DFT-PBEsol run on Mo [Im-3m], magnesium as a solute on the (110) face, unreconstructed vicinal (5 4 -1) surface, steps along [1-11], terrace width 11.5 Å, one Mg per 8.1 Å of step length, Mg adatom at a terrace site (remark: converged only to about 0.04 eV) finished: work function change relative to the clean surface = -0.55 eV
DFT-r2SCAN run on a Ga vacancy with added 3 H near the interface of Al2O3 on GaN(0001), 0.8 Å into the GaN from interface 1, the Ga face, (0001), of GaN against Al2O3 (remark: one site in one model; a broken-symmetry spin state; not checked against measurements) finished: binding energy of 3 H relative to free atoms (positive = bound), in charge state 0 before and after = 14.08 eV
transition-state theory on ωB97M-V//r2SCAN+rVV10 run on amorphous AlF3, ligand transfer F* + TiCl4 → Cl* + TiFCl3, which hands Cl to a top Al atom (originally bonded to 5 F), 1.39 nm² cell (remark: r2SCAN+rVV10 missed its lab check on barriers; a lower path may exist; one site of one small amorphous model; the barrier may be largely the molecule's release from another site; the products lie above the transition state) finished: common logarithm of the reaction frequency per free site in s⁻¹ at 150 °C, gas supplied at 1 Torr = 1.4, common logarithm of the reaction frequency per free site in s⁻¹ at 250 °C, gas supplied at 1 Torr = 1.3, common logarithm of the reaction frequency per free site in s⁻¹ at 350 °C, gas supplied at 1 Torr = 1.3, common logarithm of the elementary-step rate constant in s⁻¹ at 150 °C, referenced to the adsorbed state = 4.0, common logarithm of the elementary-step rate constant in s⁻¹ at 250 °C, referenced to the adsorbed state = 5.5, common logarithm of the elementary-step rate constant in s⁻¹ at 350 °C, referenced to the adsorbed state = 6.6
DFT-HSE06 run on wurtzite ZnO [P6_3mc], Ag-for-Zn substitution next to a missing Zn atom, M_tot = 2 μ_B at q = +1, M_tot = 1 μ_B at q = 0 (remark: the spin is unsure; the carrier changes its orbital on the way; such barriers missed their lab check, and real ones can be far lower) finished: classical hole-capture energy barrier from the crossing of the configuration-coordinate curves, initial charge 0 = 0.08 eV
PBEsol on rescaled r2SCAN geometries run on TiAl [P4/mmm], free-standing 1.71 nm diameter [110] nanowire, indices of the four-atom cell, 40 atoms per repeat, as Al20Ti20, 300 K, current along the wire (remark: not checked against measurements) finished: ballistic conductance at -0.2 eV relative to the Fermi level = 17.1 G₀, ballistic conductance at -0.1 eV relative to the Fermi level = 17.0 G₀, ballistic conductance at +0.1 eV relative to the Fermi level = 15.1 G₀, ballistic conductance at +0.2 eV relative to the Fermi level = 14.3 G₀
DFT-HSE06 run on HfZrO4 [Pc], F-for-O substitution next to a Ta-for-Hf substitution, polar orthorhombic phase, Hf and Zr in alternate (001) planes, charge -1, spin 1/2, on the O site with 2 Hf and 2 Zr at a mean 2.19 Å, about C1 symmetry, nucleus: Hf with 7 O at 2.09 to 2.29 Å, 3.32 Å from the atom with the most spin (remark: hardly checked against measurements for such a metal; this charge is never the stable one; the isotropic part lacks core polarization) finished: smallest-magnitude principal value of the ¹⁷⁷Hf hyperfine tensor = -4.97 MHz, ¹⁷⁷Hf A-tensor eigenvalue of intermediate magnitude = -9.39 MHz, ¹⁷⁷Hf principal hyperfine coupling constant (largest in magnitude) = -10.6 MHz
TASK run on O_i near the HfO2/GaN(0001) interface, 5.4 Å into the GaN from interface 2, the N face, (000-1), of GaN against HfO2, bonded to 4 Ga at charge +2, bonded to 2 Ga + 1 N at charge 0 (remark: one site in one model; shallow levels aren't counted; includes a wider rearrangement of the stack; the defect moves or rebonds away from this site) finished: q(EF = E_VBM), GaN = 2 e, stable charge q at the GaN conduction-band edge Fermi level position = 0.00 e
r2SCAN-D4/SMD//B3LYP-D4 run on Si–O bond cleavage in Si(OH)2F-OH by H3PO4 with H3O⁺ in aqueous solution, associative reaction path, 1 M etchant as a preformed complex, 3 added explicit waters (remark: this method missed its lab check) finished: G(TS3, Si-O breaking) − ΣG(isolated reactants) at 25 °C = 44.9 kJ/mol, relative free energy of the product complex (PC) at 25 °C, with the sum of the isolated reactants set to zero = 17.6 kJ/mol
rev-vdW-DF2 run on decomposition of adsorbed SiIN(CH3)2 to adsorbed N(CH3)2 and adsorbed SiI on Si/Ti-terminated Ti5Si3(0001) (remark: the program warned about an electronic state) finished: N-Si bond length in the transition state (breaking bond) = 3.52 Å, ν_imag of the transition state (magnitude, slab frozen) = 110 1/cm, Q_ads^TS (Bader, net) = -1.22 e, zero-point energy correction to the forward activation energy = -0.06 eV
PBEsol on r2SCAN geometries run on Ti2N [P42/mnm], K migration by the vacancy mechanism, on Ti's site, paired with a vacancy of Ti (remark: the same calculation in r2SCAN missed its lab check) finished: activation energy of diffusion at a fixed vacancy concentration = 1.54 eV
DFT-r2SCAN run on A-La2O3, Sn-for-La substitution, M_tot = 1 μ_B at q = -2, M_tot = 0 μ_B at q = -3 (remark: one charge is never the lowest (negative U); the same atoms are lower as another defect; the host also self-traps holes; such barriers missed their lab check, and real ones can be far lower) finished: Marcus barrier height for hole trapping at the defect with charge -3 = 2.06 eV
r2SCAN+rVV10 run on a-LaAlO3, reaction Al-O + H2O → Al-OH + H-O of one molecule with one Al-O bond, for one 1.71 Å Al–O bond chosen for a low-energy transition state, attacked Al bonded to 4 O, leaving O bonded to 1 Al and 2 La at 128° and 130° to that bond (remark: barely checked against measurements; a learned potential made the glass; other bonds change too; probably about 0.2 eV too low, to judge by coupled cluster on molecules; the search is unsure in glasses with a metal; the attacked bond doesn't fully break; includes a lasting rearrangement of the glass) finished: energy of the activated complex relative to the free gas and the bare glass = 0.02 eV